Calculated properties

We ran PBEsol + non-self-consistent spin-orbit coupling on rescaled r2SCAN geometries on a free-standing 0.67 nm thick (100) film of NbP in I41md (4 atomic layers, with 2.6 H atoms/nm² adsorbed in an ordered layer on the top face, 300 K, current along [001]) (remark: not checked against measurements) and found that its width-normalised Sharvin conductance G_Sh/W is 2.69 G₀/nm, its ballistic conductance per unit area is 0.314 ×10¹⁵ S/m², its Sharvin conductance per unit area relative to the bulk value is 12.6, its ratio of electrical conductivity to that of the bulk for a common constant relaxation time is 12.6 and its ballistic conductance ratio G/G_clean (same crystallographic direction) is 1.17.